Formula & Symmetry & Case & Method & Remark & Result \\
\hline
AmOBr & - & Y substituting for Am in a sheet, 12.5% Y & PBEsol+U & doubtful & density of states within about 0.4 eV of the Fermi energy 0.001 states/eV per atom \\
LiSr4Ta3O12 & Im-3m & - & DD-r2SCANH & - & calculated E$_{gap}$ 5.18 eV \\